Computed values

According to DFT-r2SCAN, a substitutional O impurity at the F site adjacent to a vacant F site in CaF₂ (Fm-3m) (charge state +1, C_2v symmetry) has a mean O–Ca distance (defect O to 2 Ca neighbours) of 2.302 angstrom and a total spin moment m_spin of 1 μ_B.